Calculated properties

crystal & symmetry & system & theory & result \\
\hline
trigonal CVMo & P3m1 & superlattice with a 1 + 1 repeat & HSE12s & electronic DOS in a window of about ±0.4 eV centered on the Fermi energy 0.397 states/eV per atom \\
trigonal MnSeS & P-3m1 & superlattice with a 2 + 2 repeat & r2SCAN+rVV10 & electronic DOS in a window of about ±0.4 eV centered on the Fermi energy 0.235 states/eV per atom; spin polarisation near the Fermi level 76.15 %; largest atomic spin magnetic moment 3.301 μ_B \\
tetragonal NiPdB & P4/mbm & superlattice with a 1 + 1 repeat & GGA-PBEsol & electronic DOS in a window of about ±0.4 eV centered on the Fermi energy 0.572 states/eV per atom \\
Nb4Cr2IrRh & P4/mmm & 1 + 1 superlattice & LAK & electronic DOS in a window of about ±0.4 eV centered on the Fermi energy 0.688 states/eV per atom \\